Computed values

Q: What does r²SCAN, calibrated give for La5Sb4S [I4/m, tetragonal] (element: Sb)?
A: The antimony-121 chemical isomer shift is 1.08 mm/s.